Simulation summary

Q: What does TM give for cubic cadmium mercury sulfide (CdHg<sub>3</sub>S<sub>4</sub>) (P-43m)?
A: The formation energy is -0.23 eV per atom.

Task: estimate the GW (G0W0@PBEsol) result for cubic RuAg intermetallic (Pm-3m).
Answer: calculated band gap E<sub>g</sub> 0.00 eV

Q: What does HISS give for tetragonal mercury oxide (I4/m) (on the lattice of CdO)?
A: The calculated band gap E<sub>g</sub> is 2.58 eV.
In experiments on unstrained HgO (Pnma), the band gap is 2.2 eV.

Task: estimate the DFT-LDA result for triclinic Ga<sub>2</sub>Al<sub>2</sub>TeSe<sub>5</sub> (P1).
Answer: volume 25.3 Å^3/atom

Task: estimate the r2SCAN meta-GGA result for hexagonal Ni<sub>3</sub>InSn<sub>2</sub> intermetallic (P6/mmm).
Answer: volume 17.0 Å^3/atom

Task: estimate the r2SCAN meta-GGA result for monoclinic Pd<sub>3</sub>Sn<sub>4</sub> intermetallic (C2/m).
Answer: density of states within about 0.4 eV of the Fermi energy 0.355 states/eV per atom

Q: What does r2SCAN meta-GGA give for rhombohedral ruthenium copper bismuth oxide (RuCuBi<sub>2</sub>O<sub>6</sub>) (R3) (at 4 GPa) (remark: not the ground state; doubtful)?
A: The frequency of the lowest Γ-point optical mode (negative values denote imaginary frequencies) is 92.96 cm-1.

Q: What does PET-OMat-S (machine-learned potential) give for monoclinic mercury zinc cadmium selenide (HgZnCdSe<sub>3</sub>) (Cc) (-1% uniaxial strain along [010])?
A: The strain energy is 0.423 meV/atom and the uniaxial stress (tension positive) is -0.501 GPa.

Task: estimate the SevenNet-l3i5 (machine-learned potential) result for cubic ScZnIn intermetallic (F-43m).
Answer: formation energy -0.34 eV per atom

Q: What does GGA-PBEsol give for cubic cesium rubidium gold chloride (CsRbAuCl) (F-43m)?
A: The volume is 33.7 Å^3/atom.

Task: estimate the HSE06 hybrid DFT result for orthorhombic lutetium cobalt carbide (LuCoC<sub>2</sub>) (Amm2) (remark: doubtful: the differences between the cells may be largely numerical noise or rounding; without LO-TO splitting).
Answer: highest optical phonon frequency at Γ 1385 cm-1

Task: estimate the r2SCAN meta-GGA result for cubic potassium silver zirconium selenide (KAg<sub>3</sub>ZrSe<sub>4</sub>) (P-43m).
Answer: unit cell dimension a 6.488 Å, theoretical density 4.680 g/cc and mean nearest-neighbour distance 2.660 Å

Q: What does r2SCAN meta-GGA give for Ga3NPSb (P1)?
A: The volume is 19.1 Å^3/atom.

Q: What does MACE-MPA-0 (machine-learned potential) give for sphalerite-type cadmium telluride (-0.8% uniaxial strain along [110])?
A: The frequency of the lowest Γ-point optical mode (negative values denote imaginary frequencies) is 123.7 cm-1.

Q: What does SevenNet-l3i5 (machine-learned potential) give for Ni3RhZr8 (P422)?
A: The modulus of rigidity (Hill average) is 12.32 GPa, the E<sub>VRH</sub> is 35.74 GPa, the highest Γ-point phonon frequency of the simulation cell is 240.8 cm-1, the ΔE<sub>mix</sub> vs. I4/mcm RhZr<sub>2</sub> and I4/mcm NiZr<sub>2</sub> is 6.160 meV/atom, the Hill-averaged Poisson ratio is 0.451 and the polycrystalline longitudinal sound velocity is 4.328 km/s.

Q: What does PET-MAD-S 1.6 (machine-learned potential) give for tetragonal Ir<sub>6</sub>SiGe (I-42m) (+2.25% uniaxial strain along [001], other dimensions held) (remark: without LO-TO splitting)?
A: The highest optical phonon frequency at Γ is 351 cm-1.